Computed values

Formula & Symmetry & Method & Largest lasting moment of a d shell in the paramagnet [μB] & Largest instantaneous moment of a d shell [μB] \\
\hline
MnAuZn$_{6}$ & P4/mmm & PBEsol+DMFT & 2.845 & 3.085 \\